A neutral Nb vacancy defect in columbite-type nickel niobate (μ_Nb at the Nb-rich limit) was studied in r²SCAN+U, where its change in net magnetic moment equals -3 μB.

Within r²SCAN+U, a neutral Sr vacancy defect in tetragonal Sr5Mn5O13 [P4/m, tetragonal] (1a position, fractional coordinates 0, 0, 0, strontium-rich environment) is found to have a change in net magnetic moment of 0.0 μB.